## aqueous [Pb(C2H7NO)(H2O)4]²⁺, distorted pentagonal pyramidal, singlet, ligand bound by 1 alcohol OH and 1 amine N, protonated at coordinated alcohol O; ligand, in any protonation state: ethanolamine
ωB97M-V/SMD//B3LYP-D4 with no outer waters results
Wiberg bond order from Pb to the ligand's amine N: 0.40
Wiberg bond order from Pb to the ligand's alcohol OH: 0.15
lowest Wiberg bond order from Pb to water: 0.16
highest Wiberg bond order from Pb to water: 0.20